- CePdAl3 [I4mm], (100) surface, 4.3 Å film: r2SCAN+D3(BJ) specific surface energy 1.67 J/m^2
- Rb2PdF6 [Fm-3m], (111) surface, 4.9 Å film: r2SCAN+D3(BJ)-ATM specific surface energy 0.18 J/m^2
- V₂SiN₂S₂(112̄0) [P6̄m2, no. 187], film 6.0 angstroms in thickness: PET-MAD-S 1.6 (machine-learned potential) specific surface energy 1.54 J/m^2
- Sr-Hg-Pb compound Sr₄HgPb₂ [R3̄m, no. 166], (0001)-oriented surface, film 9.2 angstroms in thickness: HSE12 (remark: doubtful: it includes the strain energy of another functional's geometry) specific surface energy 0.36 J/m^2
- KNaZnO2 [C2/c], (001) surface, 6.7 Å film: PBEsol specific surface energy 0.50 J/m^2
- nickel copper antimonide Ni₂CuSb [Fm3̄m, no. 225], (110)-oriented surface, film 6.3 angstroms in thickness: HSE12s+SOC (remark: doubtful: it includes the strain energy of another functional's geometry) specific surface energy 1.22 J/m^2
- Mn₂Ag₂AsS₆(110) [C2/m, no. 12], film 15.2 angstroms in thickness: r2SCAN (remark: not the ground state; doubtful: it includes the strain energy of another functional's geometry) specific surface energy 0.20 J/m^2
- Pt5Ni [Cmmm], (010) surface, 17.4 Å film: SevenNet-0 (machine-learned potential) specific surface energy 1.50 J/m^2